Calculated properties

RPBE ΔSCF on r2SCAN+rVV10 geometries run on adsorbate-free Ta (110) facet, surface Ta atom (bonded to 10 Ta, and to Zn of the adsorbate; level with the adsorbate-free surface's top heavy atom; one of 3 alike) beside reacted ZnEt2 (split into C2H5Zn (on Ta) and C2H5 (on Ta)), adsorbate coverage of 0.81 per nm² (remark: its lab check passed, but had no case like this; other products may be lower) finished: core-level Ta 4f7/2 binding energy (from the Fermi level, calibrated to one measured line) = 21.86 eV, core-level Ta 4f7/2 binding-energy shift (relative to the substrate's own line) = 0.29 eV
PBEsol ΔSCF on r2SCAN+rVV10 geometries run on bare θ-TaN(0001), ending in Ta, surface Ta atom (bonded to 3 N, and to 2 C and O of the adsorbate; level with the adsorbate-free surface's top heavy atom; one of 2 alike) beside reacted hexafluoroacetylacetone (enol) (split into C5HF6O2 (on Ta) and H (on Ta)), adsorbate coverage of 1.12 per nm² (remark: its lab check passed, but had no case like this; the surface is metastable, as it has a lower form; its calibration, in a metal, may not carry over; other products may be lower) finished: core-level Ta 4f7/2 binding energy (from the Fermi level, calibrated to one measured line) = 22.84 eV
PBEsol ΔSCF on r2SCAN+rVV10 geometries run on β-Si3N4(0001) slab terminated by 6.0 NH2 and 6.0 NH per square nanometer of surface, Ta atom (in a molecule with no bond to the surface; bonded to 4 N) of intact adsorbed Ta(NtBu)(NEt2)3, adsorbate coverage of 0.67 per nm² (remark: its lab check passed, but had no case like this; its calibration, in a metal, may not carry over; less sure for a transition metal in a compound) finished: core-level Ta 4f7/2 binding energy (from the vacuum level of the adsorbate-free surface, calibrated to one measured line) = 27.85 eV
r2SCAN ΔSCF on r2SCAN+rVV10 geometries run on hexagonal La2O3(0001) hydroxylated to 10.0 OH groups/nm², Ta atom (in C12H29N3Ta; bonded to 3 N, and to 2 O of the surface) of the adsorbed product of the step O-H* + Ta(NtBu)(NEt2)3 → O-Ta(NtBu)(NEt2)2* + HNEt2, adsorbate coverage of 0.83 per nm² (remark: its lab check passed, but had no case like this; one of several forms of this termination; the surface is metastable, as it has a lower form; its calibration, in a metal, may not carry over; the product may have lower forms; a little less sure, as it converged slowly; less sure for a transition metal in a compound) finished: core-level Ta 4f7/2 binding energy (from the vacuum level of the adsorbate-free surface, calibrated to one measured line) = 27.76 eV
r2SCAN ΔSCF on r2SCAN+rVV10 geometries run on adsorbate-free Pt (111) facet, Ta atom (in Cl4Ta; bonded to 4 Cl, and to 3 Pt of the surface) of the adsorbed product of the step TaCl5 → TaCl4* + Cl*, adsorbate coverage of 0.94 per nm² (remark: its lab check passed, but had no case like this; the program warned about the relaxation's electronic state; its calibration, in a metal, may not carry over; the product may have lower forms; less sure for a transition metal in a compound) finished: core-level Ta 4f7/2 binding energy (from the Fermi level, calibrated to one measured line) = 24.76 eV
HSE06 ΔSCF on r2SCAN+rVV10 geometries run on hydroxylated monoclinic ZrO2(001), with 7.5 bridging OH per nm², Ta atom (in C8H24N4Ta; bonded to 4 N, and to 2 O of the surface) of the adsorbed product of the step O-H* + Ta(NMe2)5 → O-Ta(NMe2)4* + HNMe2, coverage 0.93 per nm² (remark: its lab check passed, but had no case like this; its calibration, in a metal, may not carry over; the product may have lower forms; less sure for a transition metal in a compound) finished: core-level Ta 4f7/2 binding energy (from the vacuum level of the adsorbate-free surface, calibrated to one measured line) = 30.13 eV